| formula | symmetry | case | method | remark | result |
|---|---|---|---|---|---|
| TiNb3Co4 | P4/mmm | - | GGA-PBEsol | - | density of states within about 0.2 eV of the Fermi level 1.047 states/eV per atom; spin polarisation near the Fermi level 25.87 %; largest spin moment on one atom 1.270 μB |
| VTaC2 | P-6m2 | - | LDA | - | density of states within about 0.2 eV of the Fermi level 0.482 states/eV per atom; mean Fermi velocity 3.826 10⁵ m/s |
| cubic CoCu | Pm-3m | on the lattice of CoPd | GGA-PBE | - | density of states within about 0.2 eV of the Fermi level 1.299 states/eV per atom; mean Fermi velocity 2.541 10⁵ m/s; spin polarisation near the Fermi level -73.90 %; largest spin moment on one atom 1.756 μB |
| orthorhombic BaCu₃O₄ | Cmmm | +3% biaxial strain in the (001) plane, other dimensions held | r²SCAN+D3(BJ) | - | density of states within about 0.2 eV of the Fermi level 0.393 states/eV per atom |
| Cu4PdNiSn2 | Pmm2 | -2% biaxial strain in the (001) plane | LDA | - | density of states within about 0.2 eV of the Fermi level 0.380 states/eV per atom |
| cubic Eu₃Ga | Fm-3m | - | GGA-PBEsol | - | density of states within about 0.2 eV of the Fermi level 0.984 states/eV per atom; mean Fermi velocity 2.364 10⁵ m/s; spin polarisation near the Fermi level 68.35 %; largest spin moment on one atom 6.809 μB |
| Re₂Se₂STe | - | two-dimensional structure | GGA-PBEsol | - | density of states within about 0.2 eV of the Fermi level 0.251 states/eV per atom |
| mackinawite (iron monosulfide) | - | - | r²SCAN+rVV10 | - | density of states within about 0.2 eV of the Fermi level 0.455 states/eV per atom; mean Fermi velocity 3.517 10⁵ m/s |
| tetragonal CSi₇ | P-4m2 | - | r²SCAN | - | density of states within about 0.2 eV of the Fermi level 0.025 states/eV per atom; shear modulus (Hill average) 78.09 GPa; Young's modulus (Hill average) 189.8 GPa; elastic constant C11 215.8 GPa; elastic constant C12 43.93 GPa; elastic constant C13 70.53 GPa |
| L10 PtPd | - | - | PBE+SOC | - | density of states within about 0.2 eV of the Fermi level 1.656 states/eV per atom; mean Fermi velocity 3.086 10⁵ m/s |
| rock salt lutetium monosulfide | Fm-3m | - | PW91 | - | density of states within about 0.2 eV of the Fermi level 0.423 states/eV per atom; mean Fermi velocity 9.366 10⁵ m/s |
| B1 zirconium(III) nitride | - | - | GGA-PBEsol | - | density of states within about 0.2 eV of the Fermi level 0.329 states/eV per atom; mean Fermi velocity 10.30 10⁵ m/s |
| trigonal LiAu₂ | P-3m1 | - | LDA | - | density of states within about 0.2 eV of the Fermi level 0.254 states/eV per atom; mean Fermi velocity 11.89 10⁵ m/s |
| trigonal Ga₃BSb₄ | P3m1 | - | GGA-PBE | doubtful | density of states within about 0.2 eV of the Fermi level 0.058 states/eV per atom |
| Ni2InBi | Pmm2 | at 4 GPa | r²SCAN | - | density of states within about 0.2 eV of the Fermi level 0.400 states/eV per atom; mean Fermi velocity 5.554 10⁵ m/s |
| orthorhombic NiCuAl | Fmmm | - | GGA-PBE | - | density of states within about 0.2 eV of the Fermi level 0.455 states/eV per atom |